Calculated properties

MS-B86bl gives Cu substituting for W in WO3 (space group Pm-3m) (1 in 8) a total spin moment ms of the cell of 2.926 Bohr magnetons and a largest on-site spin moment of 0.441 Bohr magnetons.